First-principles data

1. Cd2Hg2Zn2Se3S3 [Pm, no. 6], superlattice with 1/1 periodicity: PBE0 theoretical E_gap 1.87 eV
2. TiSnO4 [Cmmm, no. 65], superlattice with 1/1 periodicity: LDA K_0 221 GPa
3. MnFeNi [I4mm, no. 107]: r2SCAN density of states within about 0.4 eV of the Fermi energy 0.787 states/eV per atom, spin polarization near E_F -9.92 %, maximum site-projected spin moment 3.121 μ_B
4. NiCuAl2 [P4/mmm, no. 123]: PW91 density of states within about 0.4 eV of the Fermi energy 0.240 states/eV per atom
5. MoWSi2C4 [P3m1, no. 156], superlattice with 2/2 periodicity: PBEsol theoretical E_gap 0.00 eV
6. InGaS2, sheet, two layers, turned 180°, S over In: HSE06 theoretical minimum direct band gap 2.450 eV
7. Ba2TiRuO6 [P4/mmm, no. 123]: PBE formation enthalpy -2.42 eV per atom
8. fcc Cu: r2SCAN density of states within about 0.4 eV of the Fermi energy 0.284 states/eV per atom
9. HfZr3C2N2 [Cmmm, no. 65], superlattice with 1/1 periodicity: r2SCAN atomic volume 12.4 Å^3/atom
10. InLiO [P4/mmm]: PBE density of states within about 0.4 eV of the Fermi energy 0.173 states/eV per atom
11. GeSe, two-dimensional crystal: rev-vdW-DF2 (remark: doubtful) E_vac − E_CBM 3.98 eV
12. PdCd2Zn [Pmm2, no. 25]: PET-MAD-S 1.6 (machine-learned potential) atomic volume 17.3 Å^3/atom